Calculations on a Pca2_1 ZrO2 (111) slab in vacuum (5 cation layers) (polar axis c, with 2 × (O replaced by 2 F) on each face per 46 Å² cell) with r2SCAN+rVV10 (remark: not checked against measurements; includes the effect of the field from its faces' net charge; it may have no barrier to the lower form; only metastable) yield an area-normalized excess energy ΔE/2A (average of both faces, relative to the crystal and free HF and H2O at 0 K) of 0.047 J/m², an energy measured from bulk monoclinic (P21/c) and reservoirs of free HF and H2O at 0 K of 48.3 meV per cation, a reaction energy ΔE_r of the pristine film with HF, releasing H2O, per O replaced by 2 F (negative if favourable) of -2.201 eV and a ΔE above the lowest-energy configuration found for the same film of 18 meV per cation.
Calculations on a free-standing (111) film of 5 cation layers cut from polar orthorhombic (Pca21) HfO2 (polar axis c, with 1 HCl taken up on each face per 45 Å² cell) with LDA on r2SCAN+rVV10 geometries (remark: not checked against measurements; includes the effect of the field from its faces' net charge) yield a slab energy in excess of the bulk crystal and free HCl at 0 K, divided by the total area of both surfaces of 0.908 J/m², a ΔE vs. bulk m-phase (P21/c) and free HCl at 0 K of 303.2 meV per cation and an E_ads per HCl on the clean slab (negative if exothermic) of -2.132 eV.
Calculations on a substrate-free Hf0.5Zr0.5O2 film 6 cation layers thick, cut parallel to the (001) plane of the monoclinic P21/c crystal (Hf and Zr in alternate planes, in-plane lattice relaxed, with areas as cut, bare) with HSE06 on r2SCAN+rVV10 geometries (remark: not checked against measurements; the film left that phase as it relaxed, and what it became depends on the search) yield a surface excess energy per unit area relative to the parent crystal, averaged over both sides of 1.050 J/m², an energy with respect to the bulk monoclinic (P21/c) phase of 290.6 meV per cation and a magnitude of the vacuum-level step across the film of 0.00 eV.